formula & symmetry & case & experimental value & method & remark & result \\
\hline
ordered Zr$_{0.25}$Hf$_{0.75}$O$_2$ & P$\bar{4}$m2 & - & - & rSCAN & - & calculated energy gap 4.65 eV \\
CaAl2HfO6 & Imm2 & +1.2% uniaxial strain along [100] & - & DFT-LDA & - & calculated min. direct gap 4.029 eV \\
rutile SnO$_2$ & P4$_2$/mnm & - & - & PBE+D3(BJ) & - & harmonic mean of the directional hole effective masses 1.441 m₀ \\
Al$_2$Ga$_5$P$_2$As$_5$ & R3m & uniaxially strained by +3% along [1$\bar{1}$00] & - & DFT (PBE) & - & average strain perpendicular to the loading direction -0.624 % \\
MoTaS$_4$ & R3m & - & - & LAK & doubtful: it includes the strain energy of another functional's geometry & E$_f$ -1.03 eV per atom \\
ScAlN2 & R-3m & - & - & PET-MAD-S 1.6 (machine-learned potential) & - & E$_f$ -1.80 eV per atom \\
ZrHfSSe$_3$ & P3m1 & - & - & HSE06@PBE & - & calculated energy gap 1.07 eV \\
wurtzite CdSe & - & - & band gap 1.74 eV (α, 298 K) & HSE06+D3(BJ) & - & calculated energy gap 1.64 eV \\
Ni$_2$Co$_3$Si$_{10}$ & I4/mmm & - & - & GFN1-xTB (tight binding) & - & V/N 14.1 A^3/atom \\
Bi8Se3S & P3m1 & - & - & DFT-LDA & - & density of states within about 0.4 eV of the Fermi energy 0.459 states/eV per atom \\
AlInSc$_2$N$_4$ & P2/m & biaxial ε$_∥$ = -3%, (010) plane & - & PET-OMAD-S (machine-learned potential) & - & V/N 10.4 A^3/atom \\
Mg$_2$CaSb$_2$ & P$\bar{3}$m1 & +2.4% strain along [1$\bar{1}$00], no Poisson relaxation & - & DFT (PBE) & without LO-TO splitting & highest optical phonon frequency at Γ 236 1/cm \\
VW$_3$S$_8$ & Pmm2 & - & - & r2SCAN meta-GGA & doubtful: it includes the strain energy of another functional's geometry & E$_f$ -0.93 eV per atom \\
GePbCSn & P3m1 & - & - & DFT (PBE) & doubtful: it includes the strain energy of another functional's geometry & E$_f$ 0.79 eV per atom \\
ordered Sn$_{0.2}$Si$_{0.8}$C & Imm2 & biaxial ε$_∥$ = +0.5%, (001) plane & - & mBJ & - & calculated min. direct gap 1.752 eV \\
Cu$_7$InO$_4$ & C2/m & - & - & MACE-MPA-0 (machine-learned potential) & - & lowest optical-branch frequency at the BZ center (negative for an imaginary mode) 36.91 1/cm \\